Simulation summary

Task: estimate the RPBE//r2SCAN+rVV10 result for the reaction H2O(g) → O(surface) + H2(g) on Ge(111):Cl (1 ML Cl on the top Ge atoms) after adsorption of 7.2 O per nm² (1.25 nm² cell) (remark: r2SCAN+rVV10 missed its lab check on metals; a rebuilt layer, which a real surface needn't reach).
Answer: ΔE_r averaged over coverage from 0 to this value 0.68 eV

Task: estimate the r2SCAN+rVV10 result for layered hexagonal Al0.75Sc0.25N, held flat, with Zr substituted on 6.25% of cation sites and 2.08% of cation sites left vacant for charge compensation (clamped to the wurtzite phase's (0001) plane at +2% biaxial strain, one quasi-random Al32Sc12Zr3N48 cell).
Answer: volume per cation 21.32 Å^3, unit-cell c/a ratio 1.320 and average in-plane normal stress, (σ_1 + σ_2)/2, tension positive -10.6 GPa